A neutral Mo monovacancy (next to 12 Fe, 1 Mo and 3 Ru) in Fe$_8$Mo$_3$Ru (space group P3m1, #156) (periodic cell with 36 atoms) was studied in GGA-PBEsol (remark: doubtful), where its density of states within about 0.4 eV of the Fermi level equals 1.224 states/eV per atom.
A neutral Bi monovacancy in Bi$_2$ClInSe$_4$ (space group C2/m, #12) (periodic cell with 24 atoms) was studied in r²SCAN, where its calculated gap between filled and empty levels equals 0.000 eV.
Within r²SCAN+SOC, Hf substituting for Zr (site 2 of 3) in Zr3Ta4C7 (space group Cm) (1 in 9) (remark: doubtful: it includes the strain energy of another functional's geometry) is found to have a substitution energy of -0.16 eV.
CuIrS$_2$ (space group R$\bar{3}$m, #166) was studied in r²SCAN+SOC, where its energy of formation equals -0.40 eV per atom.
GeMn$_3$ (space group Fm$\bar{3}$m, #225) was studied in HSE, where its net moment equals 3.07 μB per atom. In the lab, GeMn3 (D0_22, I4/mmm) shows a saturation moment per atom of 0.23 μB (298 K, composition Mn3.4Ge).
The (001) surface of CsInBr2 (space group C2/c) (6.7 Å film) was studied in HSE, where its calculated smallest direct gap equals 3.100 eV.
GeSc$_2$Te$_4$ (space group I$\bar{4}$m2, #119) was studied in HSE, where its volume equals 28.9 Å³ per atom.
A Pt atom occupying a Ni lattice site in NiRh$_3$ (space group Pm$\bar{3}$m, #221) (sublattice concentration 1/8) was studied in r²SCAN, where its density of states within about 0.4 eV of the Fermi level equals 1.123 states/eV per atom, its spin polarisation near the Fermi level equals -17.58 % and its largest spin moment on one atom equals 1.029 μB.
Within GGA-PBEsol, a neutral Ge-on-Sn antisite (next to 4 C) in Sn3Si3C4Ge2 (space group Cm) (36-atom cell) is found to have a density of states within about 0.4 eV of the Fermi level of 0.192 states/eV per atom.
The (100) surface of Ca2CdAsSb (space group Cmc21) (4.4 Å film) was studied in r²SCAN, where its ionization potential equals 3.78 eV.
The (0 0 1) face of lanthanum scandate (space group P2$_1$/m, #11) (6.4 Å thick) was studied in LDA (remark: doubtful: it includes the strain energy of another functional's geometry), where its surface energy equals 0.69 J/m².
The (100) surface of SrMg2PtIn (space group I4mm) (8.7 Å film) was studied in PET-OMAD-S (machine-learned potential), where its surface energy equals 0.76 J/m².
The (0 1 0) face of Al$_5$Rh$_6$Ti (space group Cmmm, #65) (6.3 Å thick) was studied in mBEEF (remark: doubtful: it includes the strain energy of another functional's geometry), where its surface energy equals 2.02 J/m².
Within PET-OMat-S (machine-learned potential), a Ti atom occupying a vanadium lattice site in C$_3$TaVW (space group P3m1, #156) (sublattice concentration 1/4) is found to have a substitution energy of -1.20 eV.
Within GGA-PBEsol, the (110) surface of Pd2In (space group C2/m) (14.7 Å film) is found to have a work function of 4.46 eV.
Within r²SCAN, the (100) surface of Ba2O (space group P4/nmm) (5.1 Å film) is found to have a density of states within about 0.2 eV of the Fermi level of 1.087 states/eV per atom.
The (0 1 0) face of Al$_3$AsInSb$_3$ (space group Cm, #8) (8.7 Å thick) was studied in GGA-PBEsol, where its electron affinity equals 4.16 eV.
Within PET-OMat-S (machine-learned potential), the (1 0 0) face of niobium oxide arsenate (space group P4/n, #85) (13.2 Å thick) is found to have a surface energy of 0.90 J/m².
Within GAM, Na$_{2}$CoSe$_{2}$ (space group #72) (remark: not the ground state) is found to have a density of states within about 0.4 eV of the Fermi level of 0.556 states/eV per atom, a spin polarisation near the Fermi level of -82.96 % and a largest spin moment on one atom of 2.161 μB.
Within GGA-PBEsol, the (001) surface of CrIr2 (space group Cmcm) (8.5 Å film) is found to have a density of states within about 0.2 eV of the Fermi level of 1.141 states/eV per atom.
Sb substituting for Nb in cubic perovskite BaNbO3 (space group Pm-3m) (1 in 8) was studied in r²SCAN (remark: doubtful), where its substitution energy equals 5.91 eV.
The (1 0 1) face of TiZnZr$_4$ (space group P4/mmm, #123) (12.0 Å thick) was studied in GAM, where its work function equals 3.33 eV.
Within HSE12s, the (0 0 1) face of Au$_3$Bi$_2$In$_2$ (space group C2/m, #12) (11.5 Å thick) is found to have a work function of 3.98 eV.
A thin (10$\bar{1}$0)-oriented layer of Ba$_7$CaSr$_4$ (about 12 Å thick, orientation given in the ordered crystal's axes, with rubidium in place of the outermost barium) was studied in GGA-PBEsol, where its calculated band gap equals 0.00 eV.